{"compound": "Sc6PTe5", "space_group": "No. 12", "method": "r2SCAN", "elastic stiffness constant C11 [GPa]": 111, "elastic stiffness constant C12 [GPa]": 37.4, "elastic stiffness constant C13 [GPa]": 44.1, "elastic stiffness constant C22 [GPa]": 108, "elastic stiffness constant C23 [GPa]": 43.1, "elastic stiffness constant C33 [GPa]": 106}
{"compound": "TlInICl", "space_group": "R3m", "method": "r2SCAN+rVV10 shifted to the HSE06 gap", "n∞": 2.42, "electronic dielectric constant": 5.84, "refractive index at 589 nm": 2.71, "double refraction at long wavelengths": 0.205, "birefringence Δn at 589 nm": 0.414, "photon energy at which the direct absorption coefficient reaches 1 μm⁻¹ [eV]": 2.22}
{"compound": "NbNiPd", "space_group": "Cmcm", "method": "r2SCAN", "resistivity × MFP, worst axis [×10⁻¹⁶ Ω m²]": 18.6}
{"compound": "Zn5Ni4Fe", "space_group": "No. 123", "method": "r2SCAN", "resistivity × MFP, worst axis [×10⁻¹⁶ Ω m²]": 13.3}
{"compound": "Sn2Pd4Ca3P2", "space_group": "No. 164", "method": "r2SCAN", "volume per atom [Å3/atom]": 20.4}
{"compound": "Ru4O3F9", "space_group": "No. 1", "method": "r2SCAN", "electron mass 6° off the [1−10] direction [m_0]": 3.0, "effective electron mass m*e (∥ [110]) [m_0]": 15}
{"compound": "In4PdMg", "space_group": "No. 140", "method": "r2SCAN", "ratio of absorption cross-section to particle volume for a small sphere suspended in water at wavelengths of 400 to 700 nm [μm²/μm³]": 10, "ratio of absorption cross-section to particle volume for a small sphere suspended in water at wavelengths of 700 to 1350 nm [μm²/μm³]": 3.3}
{"compound": "CuPdCaSr", "space_group": "No. 38", "method": "r2SCAN", "Fermi-level DOS projected onto Sr 4d orbitals (per eV per Sr atom)": 0.47, "Fermi-level DOS projected onto Ca 3d orbitals (per eV per Ca atom)": 0.29, "Fermi-level DOS projected onto Pd 4d orbitals (per eV per Pd atom)": 0.11, "Fermi-level DOS projected onto Cu 3d orbitals (per eV per Cu atom)": 0.044}
{"compound": "ScKGe2O6", "space_group": "No. 15", "method": "r2SCAN", "4p orbital population per Ge atom (occupied states)": 1.0, "barycentre of the filled part of the Ge 4p band referenced to the valence band edge Ev [eV]": -3.75, "2p orbital population per O atom (occupied states)": 5.1, "barycentre of the filled part of the O 2p band referenced to the valence band edge Ev [eV]": -1.95}
{"compound": "Co4Fe", "space_group": "No. 166", "method": "r2SCAN", "Fe local moment [μ_B]": 2.98}
{"compound": "FeK2S2F", "space_group": "No. 164", "method": "r2SCAN", "effective hole mass parallel to the ab plane [m_0]": 1.9}
{"compound": "Ca2OClF", "space_group": "No. 12", "method": "r2SCAN", "VB1–VB2 splitting [eV]": 0.00}
{"compound": "C9H6N3O7Tb", "space_group": "No. 2", "method": "r2SCAN+rVV10", "elastic stiffness constant C24 [GPa]": -20.8, "elastic stiffness constant C25 [GPa]": 1.4, "elastic stiffness constant C26 [GPa]": -8.4, "elastic stiffness constant C34 [GPa]": -12.8, "elastic stiffness constant C35 [GPa]": 13.0, "elastic stiffness constant C36 [GPa]": -0.6}
{"compound": "NiCuSe2", "space_group": "No. 2", "method": "r2SCAN", "largest local spin moment inside an integration sphere [μ_B]": 0.55}
{"compound": "Ba11P10", "space_group": "No. 71", "method": "r2SCAN+rVV10", "electron m* (∥ b) [m_0]": 0.55, "electron effective mass along a [m_0]": 1.2}
{"compound": "NiMnTeO6", "space_group": "P42nm", "method": "r2SCAN+U", "avg. spin mag. moment per Ni (own + induced) [μ_B]": 2, "avg. spin mag. moment per Mn (own + induced) [μ_B]": 3}
{"compound": "C2H4F2O6Pb2S2", "space_group": "No. 15", "method": "r2SCAN+rVV10 shifted to the HSE06 gap", "refractive index n along [010] at λ = 589 nm": 1.81, "n(589 nm) at 5° from c": 1.82, "refractive index at 589 nm for light polarized almost perpendicular to the bc plane": 1.83}
{"compound": "K4O5N2", "space_group": "No. 68", "method": "HSE06", "calculated minimum direct band gap [eV]": 1.48, "calculated band gap with SOC [eV]": 1.48, "calculated minimum direct band gap with spin-orbit coupling [eV]": 1.48}
{"compound": "Sn2ZnTb", "space_group": "No. 129", "method": "r2SCAN", "ε2 at 3 eV excluding the intraband (Drude) term": 19, "ε2 at 5 eV excluding the intraband (Drude) term": 6.9}
{"compound": "VK2P2S7", "space_group": "No. 12", "method": "r2SCAN+rVV10", "electron effective mass m* [m_0]": 13.00}
{"compound": "Cu4Pd15Rh", "space_group": "No. 123", "method": "r2SCAN", "μ0M [T]": 0.18, "spin polarization at the Fermi level [%]": -25}
{"compound": "Ta5Ti5P6", "space_group": "No. 38", "method": "r2SCAN", "unscreened free-electron (Drude) plasma energy [eV]": 1.99, "lowest of the three principal unscreened plasma energies [eV]": 1.87, "energy of the lowest-lying plasmon [eV]": 21.47, "fraction of incident sunlight absorbed by an opaque specimen [%]": 41, "fraction of daylight transmitted by a 10-nm-thick film [%]": 19, "width of the hyperbolic frequency range [eV]": 0.00}
{"compound": "ZnMgLa4", "space_group": "No. 123", "method": "r2SCAN", "⟨V_Bader⟩(La) [Å³]": 33.2, "⟨V_Bader⟩(Mg) [Å³]": 30.0, "⟨V_Bader⟩(Zn) [Å³]": 29.5}
{"compound": "Ta2P3Se8", "space_group": "No. 55", "method": "r2SCAN+rVV10", "Vzz(Ta) [×10²¹ V/m²]": 17.6, "asymmetry parameter η of the Ta EFG tensor": 0.20, "unsigned quadrupole coupling constant (QCC) of Ta [MHz]": 1345, "highest NQR transition frequency for Ta [MHz]": 287}
{"compound": "Y4CI5", "space_group": "No. 12", "method": "r2SCAN+rVV10", "ε2 at 0.5 eV excluding the intraband (Drude) term": 2.1, "ε2 at 0.75 eV excluding the intraband (Drude) term": 1.8, "ε2 at 1 eV excluding the intraband (Drude) term": 1.4, "ε2 at 1.25 eV excluding the intraband (Drude) term": 9.0, "ε2 at 1.5 eV excluding the intraband (Drude) term": 4.6, "ε2 at 2 eV excluding the intraband (Drude) term": 4.9}
{"compound": "Na3Ac2B3O9", "space_group": "No. 38", "method": "r2SCAN", "VB1–VB2 splitting [eV]": 0.05}
{"compound": "OsSe2", "space_group": "C2/m", "method": "r2SCAN+rVV10", "density of states effective mass of holes [m_0]": 2.1, "NV (300 K) [cm⁻³]": 7.8e+19, "VB1–VB2 splitting [eV]": 0.29}
{"compound": "Bi5MnCe3", "space_group": "No. 193", "method": "r2SCAN+rVV10", "color coordinate L*": 77, "CIELAB red-green coordinate a*": 0.00, "colour coordinate b*": 4, "CIE 1976 a,b chroma": 4}
{"compound": "PdY2O4", "space_group": "No. 61", "method": "r2SCAN", "electron effective mass along a [m_0]": 1.3, "electron m* (∥ b) [m_0]": 1.4}
{"compound": "MnSn5Se6", "space_group": "C2/m", "method": "r2SCAN+rVV10", "largest local spin moment inside an integration sphere [μ_B]": 4.42}
{"compound": "C10H14O", "space_group": "No. 36", "method": "r2SCAN+rVV10 shifted to the HSE06 gap", "index of refraction for a-polarized light (589 nm)": 1.66, "refractive index n along [010] at λ = 589 nm": 1.67, "nc(589 nm)": 1.69}
{"compound": "orthorhombic GaPrO3", "method": "r2SCAN", "remark": "4f levels left out", "energy above the convex hull [meV atom⁻¹]": 0.0, "mass density [g cm⁻³]": 7.34, "measured": "density = 7.399 g/cm³ (perovskite, from unit-cell volume)"}